We ran PET-OMat-S+D3(BJ) (machine-learned potential) on a (010) slab of ordered Sn₀.₅Ge₀.₅O₂ [No. 65] (13.3 Å film) and found that its surface energy is 1.3 J/m².